Simulation summary

Q: What does PBEsol give for the orthorhombic NiTiSi(010) surface [#62] (film 3.6 angstroms in thickness)?
A: The work function is 4.5 eV.

Task: estimate the r2SCAN result for FeNiB2 [Pmn21] (remark: doubtful).
Answer: DOS near EF (about ±0.2 eV) 0.260 states/eV per atom

Task: estimate the PBE+D3 result for the chalcopyrite silver indium diselenide(110) surface (film 6.4 angstroms in thickness).
Answer: calculated minimum direct band gap 1.549 eV
Experiment gives bulk AgInSe2 (chalcopyrite, I-42d) a band gap of 1.2 eV (direct).

Q: What does PBE+D3(BJ) give for a neutral missing Hg atom in HgCdMg2Te4 [#1] (32 atoms per supercell) (remark: doubtful)?
A: The total magnetic moment per cell is 0.198 Bohr magnetons and the largest atomic spin magnetic moment is 0.062 Bohr magnetons.